With r²SCAN+rVV10 with HSE06 band edges, we obtain for a HfRu(111) (Pm$\bar{3}$m)/Ga$_2$Te$_5$(100) (I4/m) Schottky contact (remark: this method failed a lab check: a barrier's change between two metals on one substrate) a Φ$_{Bn}$ of 1.13 eV and a Φ$_{Bp}$ of 0.369 eV.
Calculations on 1L SnSe$_2$ on a Pb(111) electrode with r²SCAN+rVV10 with HSE06 band edges (remark: this method failed a lab check: a barrier's change between two contacts, against spectra) yield a Φ$_{Bn}$ of 0.0428 eV and a Φ$_{Bp}$ of 1.39 eV.
With r²SCAN+rVV10 with HSE06 band edges, we obtain for Pm-3n Nb3Au(100) on I41/amd TiO2(112) (remark: this method failed a lab check: a barrier's change between two metals on one substrate) a Φ$_{Bn}$ of 0.248 eV and a Φ$_{Bp}$ of 3.34 eV.
Calculations on a Ti$_5$Si$_3$(10$\bar{1}$0) (P6$_3$/mcm)/Bi$_4$Si$_3$O$_{12}$(110) (I$\bar{4}$3d) Schottky contact with r²SCAN+rVV10 with HSE06 band edges (remark: this method failed a lab check: a barrier's change between two metals on one substrate) yield a Φ$_{Bn}$ of 1.96 eV and a Φ$_{Bp}$ of 2.87 eV.
Calculations on a TiN(100) (Fm$\bar{3}$m)/CdP$_2$(100) (Pna2$_1$) Schottky contact with r²SCAN+rVV10 with HSE06 band edges (remark: this method failed a lab check: a barrier's change between two metals on one substrate) yield a Φ$_{Bn}$ of 0.660 eV and a Φ$_{Bp}$ of 1.46 eV.
With r²SCAN+rVV10 with HSE06 band edges, we obtain for a Nb$_3$Te$_4$(10$\bar{1}$0) (P6$_3$/m)/HgCdTe$_2$(100) (P$\bar{4}$m2) [zincblende (110)] Schottky contact (remark: this method failed a lab check: a barrier's change between two metals on one substrate) a Φ$_{Bn}$ of 0.271 eV and a Φ$_{Bp}$ of 0.161 eV.
With r²SCAN+rVV10 with HSE06 band edges, we obtain for P-6m2 ZrTe(10-11) on C2/m Zn2V2O7(110) (remark: this method failed a lab check: a barrier's change between two metals on one substrate) a Φ$_{Bn}$ of 0.323 eV and a Φ$_{Bp}$ of 3.13 eV.
With r²SCAN+rVV10 with HSE06 band edges, we obtain for a ScAl$_3$(110) (Pm$\bar{3}$m)/Sr$_2$In$_2$O$_5$(100) (Ima2) Schottky contact (remark: this method failed a lab check: a barrier's change between two metals on one substrate) a Φ$_{Bn}$ of 0.339 eV and a Φ$_{Bp}$ of 1.96 eV.
Calculations on Fm-3m Au(111) on F-43m InAs(111)A with r²SCAN+rVV10 with HSE06 band edges (remark: this method failed a lab check: a barrier's change between two metals on one substrate) yield a Φ$_{Bn}$ of -0.0707 eV and a Φ$_{Bp}$ of 0.361 eV. Measurements on Au on InAs find a Schottky barrier for holes of 0.47 eV (interface Fermi level above valence-band maximum).
With r²SCAN+rVV10 with HSE06 band edges, we obtain for a Cu$_3$Sn(001) (Pmmn)/GaAs(100) (F$\bar{4}$3m) Schottky contact (remark: this method failed a lab check: a barrier's change between two metals on one substrate) a Φ$_{Bn}$ of 0.759 eV and a Φ$_{Bp}$ of 0.547 eV.
Calculations on a NiS(10$\bar{1}$1) (R3m)/CoF$_2$(101) (P4$_2$/mnm) Schottky contact with r²SCAN+rVV10 with HSE06 band edges (remark: this method failed a lab check: a barrier's change between two metals on one substrate) yield a Φ$_{Bn}$ of 2.95 eV and a Φ$_{Bp}$ of 2.02 eV.
Calculations on P63/mmc Ru(10-10) on P4/nmm SrTiN2(001) with r²SCAN+rVV10 with HSE06 band edges (remark: this method failed a lab check: a barrier's change between two metals on one substrate) yield a Φ$_{Bn}$ of 0.213 eV and a Φ$_{Bp}$ of 1.70 eV.
With r²SCAN+rVV10 with HSE06 band edges, we obtain for a Pd$_2$B(010) (Pnnm)/La$_4$Ti$_3$O$_{12}$(01$\bar{1}$2) (R$\bar{3}$) Schottky contact (remark: this method failed a lab check: a barrier's change between two metals on one substrate) a Φ$_{Bn}$ of 1.78 eV and a Φ$_{Bp}$ of 2.72 eV.
With r²SCAN+rVV10 with HSE06 band edges, we obtain for a PdSi(011) (Pnma)/BAs(111)B (F$\bar{4}$3m) Schottky contact (remark: this method failed a lab check: a barrier's change between two metals on one substrate) a Φ$_{Bn}$ of 1.41 eV and a Φ$_{Bp}$ of 0.342 eV.
Calculations on Lu5Si3 on Si(001) with r²SCAN with HSE06 band edges yield a Φ$_{Bn}$ of 0.227 eV and a Φ$_{Bp}$ of 0.892 eV.
With r²SCAN with HSE06 band edges, we obtain for PtGa2 on AlGaAs2(001) (remark: this method failed a lab check: a barrier's change between two contacts on one III–V crystal; this method failed a lab check: a barrier's change between two nitrides or other such compounds on Si or Ge) a Φ$_{Bn}$ of 1.08 eV and a Φ$_{Bp}$ of 0.655 eV.